DFT results

Crystal, Space group, Case, Method, Remark, Result
Cs2Rb2Au7Sn2, "R3m, No. 160", -, DFT-PBEsol, -, D(E) averaged from about 0.4 eV below to about 0.4 eV above E_F 0.259 states/eV per atom; mixing energy relative to Cs4Au7Sn2 and Rb4Au7Sn2 in the R-3m structure 0.791 meV/atom
ordered In0.75Al0.25Te0.25Se0.75, "P3m1, No. 156", -, PBE+D3(BJ), -, volume 29.0 A^3/atom
ordered Cd0.25Mg0.75Se0.25Te0.5S0.25, "Pmm2, No. 25", -, PET-MAD-S 1.6 (machine-learned potential), -, bulk modulus B_0 43 GPa
InAlS3, "R32, No. 155", "indium-site germanium (Ge_In), 1 in 6", PBE+D3(BJ), doubtful, net spin magnetization integrated over the cell 0.249 μB; maximum spin magnetic moment on a single atom 0.043 μB
ordered Sn0.5Ge0.5O, "P4/nmm, No. 129", "oxygen-site fluorine (F_O) (next to 4 Sn), 1 in 16", DFT (LDA), doubtful: it includes the strain energy of another functional's geometry, ΔE_sub 0.39 eV
TiSi, Cmmm, "(100) surface, 3.6 Å film", DFT-PBEsol, -, vacuum work function 3.81 eV
zinc-blende CdSe, F-43m, "Cu substituting for Cd, 1 in 16", DFT-PBEsol, doubtful, net spin magnetization integrated over the cell 0.245 μB; maximum spin magnetic moment on a single atom 0.067 μB
thortveitite (scandium pyrosilicate), "C2/m, No. 12", "(110)-oriented surface, 10.2 Å film", DFT (LDA), -, calculated bandgap energy 3.93 eV
Cd2ZnSeTe2(11-20), "P3m1, No. 156", 6.6 Å film, HSE06@PBE, -, ionization potential 5.81 eV
BaPtGe(001), "P213, No. 198", 10.3 Å film, DFT-PBE, -, vacuum work function 2.94 eV
antiperovskite Y3TlC, "Pm-3m, No. 221", "neutral carbon vacancy defect (Vac_C), 40-atom cell", DFT-PBEsol, -, average outward relaxation of the first-neighbor shell around the defect 0.069 Å; maximum change in position of a host atom 0.069 Å
In2AlPAs2(010), "Cm, No. 8", 8.2 Å film, PBE+D3(BJ), -, ionization potential 5.18 eV
molybdenum monocarbide(110), "F-43m, No. 216", 4.9 Å film, DFT-PBE, doubtful: it includes the strain energy of another functional's geometry, surface energy γ 1.73 J m-2
Cd2ZnTe3, "Cmc21, No. 36", -, RPBE, -, calculated bandgap energy 1.04 eV
hexagonal lanthanum trichloride, -, "neutral chlorine vacancy defect (Vac_Cl), 24-atom cell", DFT-PBE, -, average outward relaxation of the first-neighbor shell around the defect 0.097 Å; maximum change in position of a host atom 0.203 Å
KAlMo2O8, P-3m1, "(10-10) surface, 9.7 Å film", DFT-PBE, -, EA 5.74 eV
La3Sn, "Pm-3m, No. 221", "tin-site cadmium (Cd_Sn), 1 in 8", PW91, doubtful: it includes the strain energy of another functional's geometry, ΔE_sub 1.27 eV
CaPd2As2(100), "I4/mmm, No. 139", 4.3 Å film, vdW-DF, doubtful: it includes the strain energy of another functional's geometry, surface energy γ 0.69 J m-2
W2MoS4Se2, P3m1, -, vdW-DF-cx, -, calculated largest energy gap near the Fermi level 0.685 eV; calculated highest occupied to lowest unoccupied eigenvalue gap 0.685 eV
stannic sulfide(001), "Fd-3m, No. 227", 7.9 Å film, SevenNet-0 (machine-learned potential), -, surface energy γ 0.26 J m-2
ordered W0.75Mo0.25S1.25Se0.75, "Pm, No. 6", -, GFN1-xTB (tight binding), doubtful: it relaxed to a cell whose proportions differ from the given one's by over 8%, calculated bandgap energy 1.48 eV
ordered Na0.5Li0.5Ta0.5Nb0.5S3, "R3, No. 146", -, LAK, -, calculated bandgap energy 1.25 eV
LaLuZr2O7, "Imma, No. 74", -, DFT-PBE, doubtful, hole effective mass (harmonic mean over directions) 1.411 m0
rock-salt NaCl, Fm-3m, "Br substituting for Cl, 1 in 16", DFT-PBE, -, ΔE_sub 0.43 eV